1T-NbSe2 (space group P-3m1) by PBEsol+DMFT → largest screened d-shell local moment in the paramagnetic phase 0.166 Bohr magnetons, largest instantaneous d-shell moment m$_{inst}$ 1.706 Bohr magnetons, quasiparticle mass renormalization 1.121
intermetallic CoPd$_5$ (space group Cmmm, no. 65), at 2.5 gigapascals by PBEsol+DMFT → largest screened d-shell local moment in the paramagnetic phase 1.919 Bohr magnetons, largest instantaneous d-shell moment m$_{inst}$ 2.007 Bohr magnetons
intermetallic Nb$_2$MnAu$_9$ (space group P4/mmm, no. 123) by PBEsol+DMFT → largest screened d-shell local moment in the paramagnetic phase 3.821 Bohr magnetons, largest instantaneous d-shell moment m$_{inst}$ 3.882 Bohr magnetons
intermetallic RhNi$_4$ (space group I4/mmm, no. 139) by PBEsol+DMFT → largest screened d-shell local moment in the paramagnetic phase 0.332 Bohr magnetons, largest instantaneous d-shell moment m$_{inst}$ 1.268 Bohr magnetons, quasiparticle mass renormalization 2.054
CrGeAl2 (space group I4/mmm), +1.8% shear strain between [100] and [001] by PBEsol+DMFT → largest screened d-shell local moment in the paramagnetic phase 1.820 Bohr magnetons, largest instantaneous d-shell moment m$_{inst}$ 2.564 Bohr magnetons
intermetallic PtPdFe$_3$ (space group I4mm, no. 107) by PBEsol+DMFT → largest screened d-shell local moment in the paramagnetic phase 2.442 Bohr magnetons, largest instantaneous d-shell moment m$_{inst}$ 2.712 Bohr magnetons
Sn2VMo2Se10 (space group P-3m1) by PBEsol+DMFT → largest screened d-shell local moment in the paramagnetic phase 1.273 Bohr magnetons, largest instantaneous d-shell moment m$_{inst}$ 2.119 Bohr magnetons, quasiparticle mass renormalization 1.952
intermetallic Sc$_6$ZrNb (space group Pmm2, no. 25) by PBEsol+DMFT → largest screened d-shell local moment in the paramagnetic phase 0.263 Bohr magnetons, largest instantaneous d-shell moment m$_{inst}$ 1.859 Bohr magnetons, quasiparticle mass renormalization 1.039
intermetallic Fe$_3$GaCd$_2$ (space group P4/mmm, no. 123) by PBEsol+DMFT → largest screened d-shell local moment in the paramagnetic phase 2.318 Bohr magnetons, largest instantaneous d-shell moment m$_{inst}$ 2.559 Bohr magnetons
TiAgGa (space group P63/mmc), +0.5% biaxial strain in the (0001) plane by PBEsol+DMFT → largest screened d-shell local moment in the paramagnetic phase 0.427 Bohr magnetons, largest instantaneous d-shell moment m$_{inst}$ 1.717 Bohr magnetons, quasiparticle mass renormalization 1.352
intermetallic TaWCo$_3$Cu (space group R3m, no. 160) by PBEsol+DMFT (remark: doubtful: the result may owe much to the strain of another method's geometry) → largest screened d-shell local moment in the paramagnetic phase 0.456 Bohr magnetons, quasiparticle mass renormalization 1.504
intermetallic Y$_2$Pt$_3$PdSn$_2$ (space group P3m1, no. 156) by PBEsol+DMFT → largest screened d-shell local moment in the paramagnetic phase 0.000 Bohr magnetons, largest instantaneous d-shell moment m$_{inst}$ 0.715 Bohr magnetons, quasiparticle mass renormalization 1.002